DFT results

r2SCAN ΔSCF on r2SCAN+rVV10 geometries run on bare a-InGaZnO₄, C atom (bonded to 3 F and C; C-F 1.33 to 1.39 Å, C-C 1.51 Å) of intact adsorbed hexafluoroacetylacetone (enol), adsorbate coverage of 0.86 per nm² (remark: its lab check passed, but had no case like this; one small patch, and a learned potential made the glass; at best metastable, as a reacted form is lower; a bond of the surface opens) finished: core-level C 1s binding energy (from the vacuum level of the adsorbate-free surface, calibrated to one measured line) = 298.19 eV
r2SCAN+rVV10 run on Sb(OEt)3 adsorbed on hydroxylated α-Al2O3(0001), with 15.3 bridging OH per nm², coverage 0.73 × 10¹⁴ cm⁻², molecular state finished: deformation energy of the surface = 0.21 eV, deformation energy of the adsorbate = 0.23 eV, interaction energy of the deformed adsorbate and surface = -1.83 eV, nonlocal dispersion term of the adsorption energy = -0.58 eV
r²SCAN run on hexagonal Ru (P6₃/mmc, #194), complex formed by two interstitial oxygen atoms, 96-site cell, pair separation 1.95 Å, 3 common host neighbours, 4 Ru neighbours for each O finished: change in the relaxation volume on pairing = 1.3 Å³, largest displacement of a host atom = 0.63 Å, Bader charge of O = -0.92 e, shortest O-Ru distance = 1.79 Å
HSE06-D3(BJ)//r2SCAN+rVV10 with a CCSD(T) cluster correction run on (101) face of low cristobalite (SiO₂) bearing 4.9 F atoms per nm², etch step (*O)2SiF2 + HF(g) + HF(g) → (*O)SiF3 + *OH + HF(g) (HF breaking the Si-O back bond, with a second HF as the proton's relay; once the site has reacted with 1 HF), computational cell spanning 1.63 nm² in the surface plane (remark: not checked against measurements) finished: co-adsorption energy of both molecules before reaction (negative if bound) = -0.50 eV, reaction energy (from the separated reactants to the separated products) = -0.13 eV, reaction energy (from the separated reactants to the adsorbed products, before desorption) = -0.34 eV
transition-state theory on r2SCAN+rVV10 run on Cu(111) (clean surface), reaction HfCp(NMe2)3 → C11H22HfN3* + H* (by C-H scission; HfCp(NMe2)3 = (cyclopentadienyl)tris(dimethylamido)hafnium) at a full inhibitor layer of diethyl sulfide (bound by Et2S → C4H9S* + ½ H2; 2.7 per nm²), less one molecule per cell,, A = 1.48 nm², P = 10 Pa (remark: not checked against measurements; an unconfirmed saddle; assumes that the H is carried off; with estimated vibrations) finished: log10 of the net rate per site in s⁻¹, ignoring competing reactions (150 °C) = 0.0, log10 of the net rate per site in s⁻¹, ignoring competing reactions (250 °C) = -0.5, log10 of the net rate per site in s⁻¹, ignoring competing reactions (350 °C) = -0.8
scalar-relativistic LDA run on isolated neutral Ag–I atom pair, lowest-energy electronic solution found, vs. two non-interacting atoms (remark: not checked against measurements) finished: interaction energy (0.8 Å apart) = 691.0 eV, interaction energy (0.9 Å apart) = 439.4 eV, interaction energy (1 Å apart) = 277.7 eV, interaction energy (1.1 Å apart) = 174.7 eV, interaction energy (1.2 Å apart) = 110.0 eV, interaction energy (1.3 Å apart) = 69.47 eV
r2SCAN on r2SCAN+rVV10 geometries run on bare Mo(110) slab, C atom (in C6H18N3Ti; bonded to 3 H and N; C-N 1.46 Å; one of 5 alike) of the adsorbed product of the step Ti(NMe2)4 → Ti(NMe2)3* + NMe2*, adsorbate coverage of 0.89 per nm² (remark: the product may have lower forms) finished: Bader charge of C (ground state) = 0.29 e, Bader charge of C (with the core hole, counting its charge) = -0.79 e, adsorbate's gain of Bader electrons with the core hole (which overstates the charge transfer) = 0.61, range of the initial-state C 1s shifts over the like atoms (highest less lowest) = 0.35 eV
HSE06-D3(BJ)//r2SCAN+rVV10 run on Ge(111) with a single chlorine atom chemisorbed on each first-layer germanium atom, etch step (*Ge)3GeCl + NH3(g) → (*Ge)3Ge(NH2) + HCl(g) (NH3 replacing Cl), computational cell spanning 1.25 nm² in the surface plane (remark: not checked against measurements) finished: adsorption energy before reaction (negative if bound) = -0.13 eV
RPBE//rev-vdW-DF2 run on the reaction IrCp(CO)2(g) + 1/2 chd(g) → Ir(s) + 1/2 C6H6(g) + CpH(g) + 2 CO(g), chd: 1,3-cyclohexadiene (remark: this method missed its lab check, putting depositions too far uphill) finished: electronic reaction energy = 1.11 eV, reaction free energy with each gas at 1 bar (200 °C) = -0.39 eV, reaction free energy with each gas at 1 bar (300 °C) = -0.67 eV, reaction free energy with each gas at 1 bar (400 °C) = -0.94 eV
a mean-field microkinetic model on rev-vdW-DF2 (worse than guessing on published processes) run on thermal RhAl ALD sequence [RhCl(PF₃)₂]2/purge/Al(CH₃)₃/purge/H₂/purge on Al/Rh-terminated RhAl(110), doses: 10 Pa for 2 s then 100 Pa for 10 s then 100 Pa for 10 s, with 5 s purges (remark: this model missed its lab check; growth from the precursor alone may be false; self-limited growth, with solid Rh2P favoured; the amount may depend on the film's assumed reach) finished: net Al growth per cycle (300 °C) = 23 atoms/nm², net Rh growth per cycle (300 °C) = 27 atoms/nm²
rev-vdW-DF2//r2SCAN+rVV10 run on iPrOH adsorbed on amorphous HfO2 with 6.7 OH per nm², coverage 0.84 × 10¹⁴ cm⁻², molecular state (remark: not checked against measurements; one small patch, and a learned potential made the glass) finished: adsorption energy (negative if bound) = -1.06 eV
transition-state theory on rev-vdW-DF2//r2SCAN+rVV10 run on F/TiN(111) (1 ML, adsorbed at the next-layer N sites), aniline adsorbed, A = 0.93 nm², P = 10 Pa (remark: not checked against measurements) finished: log10 of the equilibrium fractional coverage by the intact molecule, ignoring reactions (250 °C) = -9.0
r²SCAN run on B4 ZnO, C-for-O substitution (C_O), charge -1, Cs symmetry, local vibrational mode: the 2nd highest of 3, mainly a stretch of Zn-C (remark: its lab check passed, but had no case like this; may lie within the host's longitudinal optical band) finished: harmonic wavenumber = 610 cm-1, harmonic wavenumber (¹³C in place of ¹²C at the defect's C) = 591 cm-1
r2SCAN+rVV10 run on 4H-SiC(0001̄), otherwise H-terminated, reaction PH2* → PH* + H* (decomposition of an adsorbed fragment; the group's H moves to a surface C atom that is two bonds from its site) at two neighbouring top atoms (C-PH2 and bare C), cell cross-section 0.98 nm² parallel to the surface (remark: not checked against measurements) finished: reaction energy = -0.95 eV
RPBE run on cubic Au (Fm3̄m, #225), tensile axis ∥ [111], all other σij = 0 (remark: past the first instability in r2SCAN) finished: true tensile stress (at 7.5% tensile strain) = 4.17 GPa, true tensile stress (at 10% tensile strain) = 5.08 GPa, true tensile stress (at 12.5% tensile strain) = 5.61 GPa, true tensile stress (at 15% tensile strain) = 5.83 GPa, true tensile stress (at 17.5% tensile strain) = 5.72 GPa, true tensile stress (at 20% tensile strain) = 5.05 GPa
r2SCAN+rVV10 run on substrate-free Hf₀.₅Zr₀.₅O₂ film with a thickness of 6 cation layers, cut parallel to the (001) plane of the polar Pca21 crystal, c is the polar axis, cation planes alternate between Hf and Zr, top and bottom surfaces each gain 2 HCl per cell (26 Å²), face names follow the as-cut polarization (remark: not checked against measurements; the film left that phase as it relaxed, and what it became depends on the search) finished: mean bond length of Cl bound to 1 cation (at the polarization's negative face) = 2.40 Å, mean Bader charge of Cl bound to 1 cation (at the polarization's negative face) = -0.63 e, mean bond length of O bound to 4 cations (at the polarization's negative face) = 2.17 Å, mean Bader charge of O bound to 4 cations (at the polarization's negative face) = -1.34 e, mean bond length of OH bound to 2 cations (at the polarization's negative face) = 2.17 Å, mean Bader charge of OH bound to 2 cations (at the polarization's negative face) = -0.67 e
rev-vdW-DF2 run on Si(110) covered with hydrogen except at the reacting site, band of the Si-Cl stretch of Cl bonded to Si (mixed with the motion of the slab's own bonds; 2 modes per cell) at the reacting site after the step SiH2Cl2(g) → SiH2Cl* + Cl* (at two bonded surface atoms (bare Si and bare Si)), cell covering 1.3 square nanometres (remark: the product may have lower forms) finished: mean length of the stretching bonds = 2.087 Å
r2SCAN+rVV10//rev-vdW-DF2 run on the reaction Ru(Me-amd)2(CO)2(g) + SiH4(g) → RuSi(s) + 2 CH3NCCH2(g) + 2 HCN(g) + 2 CO(g) + 5 H2(g), Me-amd: N,N'-dimethylacetamidinate (remark: this method missed its lab check, putting depositions too far uphill) finished: electronic reaction energy = 8.27 eV, reaction free energy with each gas at 1 bar (200 °C) = 1.11 eV, reaction free energy with each gas at 1 bar (300 °C) = -0.14 eV, reaction free energy with each gas at 1 bar (400 °C) = -1.40 eV
rev-vdW-DF2//r2SCAN+rVV10 run on β-Si₃N₄(0001) surface with 6.0 OH groups and 6.0 NH groups per nm², etch step (*N)2(*NH)SiF + HF(g) + H2O(g) → (*N)2SiF2···*NH2 + H2O(g) (HF adding across the Si-N back bond (to *NH), with H2O as the proton's relay), computational cell spanning 1.50 nm² in the surface plane (remark: not checked against measurements; the surface is metastable, as it has a lower form) finished: co-adsorption energy of both molecules before reaction (negative if bound) = -1.12 eV, reaction energy (from the separated reactants to the separated products) = 0.29 eV, reaction energy (from the separated reactants to the adsorbed products, before desorption) = -0.14 eV, desorption energy of the gaseous product = 0.43 eV
DD-RSH-CAM run on tungstenite (WS₂) (P6₃/mmc, #194), interstitial Zn (Znᵢ) (remark: a lower state may be missing; this method missed its lab check on levels) finished: zero phonon line (hole capture at charge 0) = 0.93 eV, relaxation energy (hole capture at charge 0) = 0.02 eV, emission peak if radiative (hole capture at charge 0) = 0.91 eV, emission width at 300 K (hole capture at charge 0) = 0.08 eV
RPBE run on cubic CoSi₂ (Fm3̄m, #225) (remark: not checked against measurements) finished: Schottky defect formation energy per formula unit (defects far apart) = 4.83 eV, antisite pair formation energy (defects far apart) = 2.77 eV, Co Frenkel pair formation energy (defects far apart) = 1.37 eV, Si Frenkel pair formation energy (defects far apart) = 4.35 eV
r²SCAN run on Si-doped InP (F-43m, 3.1×10²⁰ cm⁻³, 1.56% of In sites substituted), neutral dopants in a periodic supercell, lattice constants fixed at the undoped r2SCAN+rVV10 values, without SOC (remark: not checked against measurements) finished: shift of the valence band edge on doping (aligned at the host's cores) = -0.025 eV, spectral weight kept by the valence band edge = 97 %, share of the valence band edge on Si = 0.1 %, shift of the conduction band edge on doping (aligned at the host's cores) = -0.077 eV, spectral weight kept by the conduction band edge = 94 %, share of the conduction band edge on Si = 1.8 %
a collision-limit estimate on r2SCAN-D4//PBE0-D3(BJ) run on the gas-phase reaction WCl5 → WCl4 + Cl (remark: not checked against measurements; spin-orbit coupling is treated only roughly) finished: log10 of an upper bound on the high-pressure rate constant in s⁻¹ (200 °C) = -14.1, log10 of an upper bound on the high-pressure rate constant in s⁻¹ (300 °C) = -8.8, log10 of an upper bound on the high-pressure rate constant in s⁻¹ (400 °C) = -5.0
r²SCAN run on amorphous indium gallium zinc oxide with an atomic ratio of In:Ga:Zn = 4:2:3, H atom (neighbours In at 1.78 Å (which has 4 O), Zn at 1.82 Å (4 O); nearest O at 2.38 and 2.56 Å) at interstitial H (charge -1; as H on metal; nearest metals In at 1.8 Å, Zn at 1.8 Å, Ga at 2.8 Å, In at 2.9 Å and Zn at 3.0 Å) (remark: such values missed their lab check, which had only other elements; a learned potential made the glass; usually not the lowest form at this charge) finished: quadrupole coupling C_Q of ²H = 0.062 MHz, field-gradient asymmetry η = 0.17
r²SCAN run on amorphous In-Ga-Zn oxide (In:Ga:Zn = 2:2:1), O atom (bonded to 3 In and 1 Zn at 2.00 to 2.19 Å), defect-free, quenched sample 3 (remark: such values missed their lab check; a learned potential made the glass) finished: quadrupole coupling C_Q of ¹⁷O = 1.34 MHz, field-gradient asymmetry η = 0.61
PBEsol run on perovskite-type GdScO₃, film with +1% equibiaxial strain in the (001) plane, P21/m symmetry, axes apc ≤ bpc, monodomain, cell fully clamped, 0 K (remark: not checked against measurements) finished: lowest principal static permittivity = 22.4, middle principal static permittivity = 27.2, highest principal static permittivity = 30.3
HSE06 run on tetragonal (P42/nmc) HfO2 with Sn on 6.25% of the cation sites and uncompensated vacancies on 1.56% of the O sites, stress-free, one quasi-random Hf30Sn2O63 cell (remark: not checked against measurements; the tetragonal cell is distorted, and is tetragonal only on average) finished: shortest edge of the pseudocubic cell = 5.073 Å, middle edge of the pseudocubic cell = 5.077 Å, longest edge of the pseudocubic cell = 5.207 Å
PBEsol on HSE06 geometries run on wurtzite AlN, C-for-N substitution paired with a missing Al atom (C_N–v_Al), charge -1, spin 1/2, about Cs symmetry, nucleus: Al with 4 N at 1.80 to 1.91 Å, 3.79 Å from the atom with the most spin, mean of 2 alike (remark: this charge is never the stable one; the isotropic part lacks core polarization) finished: isotropic ²⁷Al hyperfine coupling a = -3.93 MHz, axial ²⁷Al hyperfine coupling b (A∥ = a + 2b) = 0.24 MHz
r2SCAN+rVV10 run on free-standing fluorite (Fm-3m) CeO₂(111) slab with 2 cation layers, no adsorbates (remark: not checked against measurements) finished: mean bond length of O bound to 3 cations (at the surface) = 2.34 Å, mean Bader charge of O bound to 3 cations (at the surface) = -1.19 e, mean bond length of O bound to 4 cations (at the surface) = 2.34 Å, mean Bader charge of O bound to 4 cations (at the surface) = -1.18 e
HSE06 run on zinc-blende GaAs, interstitial Fe (Feᵢ) (remark: a lower state may be missing; a charge may not be stable; a further charge may be stable; this method missed its lab check) finished: highest stable charge = 2 e
transition-state theory on optB88-vdW//r2SCAN+rVV10 (no better than guessing on published processes) run on bare Cu(111) versus amorphous SiO2 with 4.1 OH per nm², initial uptake of HfCl4 after the inhibitor 1,2,4-triazole (100 Pa; a full layer wherever it stays), precursor at 10 Pa (remark: r2SCAN+rVV10 missed its lab check on sticking probabilities; first steps on ideal surfaces, not a film's selectivity; one patch of a glass that a learned potential made; the slab has a lower form; this approach missed its lab check on selectivity; uptake on Cu(111) is rough) finished: log10 of the uptake rate on Cu(111) over that on SiO2 (150 °C) = 0.0, log10 of the uptake rate on Cu(111) over that on SiO2 (250 °C) = -0.1
DD-RSH-CAM + a hydrogenic model with r2SCAN's band mass run on hexagonal CdS, Sb-for-Cd substitution (Sb_Cd) finished: transition level above valence band (+1/0) = 2.78 eV, transition level below conduction band (+1/0) = 0.03 eV